compound  system  functional  remark  mean nearest-neighbor distance of Zn [Å]  displacement of Zn from the lattice site [Å]  mean nearest-neighbor distance of the replaced atom in the undoped host [Å]
InAs (space group F-43m) doped with 5.6×10²⁰ cm⁻³ Zn occupying 3.12% of the In sublattice  neutral dopants periodically arranged on sites of -43m symmetry, undoped lattice constants from r2SCAN+rVV10  r2SCAN  not checked against measurements  2.479  0.00  2.634
F-43m phase of GaAs with Zn-for-Ga substitution at 6.25% of the Ga positions (doping level 1.4×10²¹ cm⁻³)  neutral dopant in a -43m configuration, repeated periodically, cell clamped at the dopant-free r2SCAN lattice  r2SCAN  not checked against measurements  2.436  0.00  2.454